First-principles data

- monoclinic HfO$_2$($\bar{1}$11) fluorinated to 18.3 F atoms/nm², C atom (bonded to 3 H and N; one of 6 alike) of intact adsorbed ZrCp(NMe2)3, surface concentration Γ = 0.76 nm⁻²: r²SCAN ΔSCF on r²SCAN+rVV10 geometries (remark: its lab check passed, but had no case like this; the surface is metastable, as it has a lower form; partly dissociated, with a bond stretched by over 18%; a bond of the surface opens) C 1s core-level binding energy (CLBE, from the surface's pre-adsorption vacuum level, aligned to one measured peak) 292.21 eV
- a-SiO$_2$ with 2.1 OSiMe3/nm² and 2.1 OH/nm², C atom (in CO; bonded to O, and to C and Si of the surface) of reacted CO (turned into C2H3O (with CH3 from the slab, on Si)), surface concentration Γ = 0.69 nm⁻²: PBEsol ΔSCF on r²SCAN+rVV10 geometries (remark: its lab check passed, but had no case like this; one small patch, and a learned potential made the glass; the surface is metastable, as it has a lower form; other products may be lower; less sure, as electrons probably drifted into a level that the hole pulls down) C 1s core-level binding energy (CLBE, from the surface's pre-adsorption vacuum level, aligned to one measured peak) 291.58 eV